Task: estimate the rev-vdW-DF2 result for Ge3SnSi2N8 (Pm) (remark: doubtful: the cell and its end members may not have kept one structure).
Answer: energy of mixing from Ge3Si3N8 and Ge3Sn3N8 in the P-6 structure 62.95 meV/atom